At the LAK ΔSCF on r2SCAN geometries level, a Zn atom (neighbours O at 1.92, 1.95, 1.95 and 1.96 Å; nearest metal Zn at 2.78 Å) in amorphous Ga-Zn mixed oxide with a molar Ga-to-Zn ratio of 2:1 (undefected host, quenched structure no. 7) (remark: not checked against measurements; a learned potential made the glass) shows a Zn 2p chemical shift in binding energy, referenced to the average of all Zn sites in the defect-free film of 0.06 eV.